Simulation summary

r2SCAN+rVV10 run on rhombohedral Pb3Bi2Se2S4 (R-3m) finished: energy of formation = -0.6 eV/atom
r2SCAN+U run on Bi2Fe4O9 (Pbam), (100) surface, ending in Bi over FeO finished: moment within spheres of topmost atoms (Fe) = 3.63 μB
r²SCAN run on (110)-oriented orthorhombic NaGe3P3 surface (Pmc2_1), terminated by P over Na finished: calculated gap at face = 0.93 eV
r2SCAN+rVV10 run on (20-1)-oriented monoclinic La6Ir2Te3Se surface (C2/m), terminated by Te over Te and 3 La finished: work function = 5.2 eV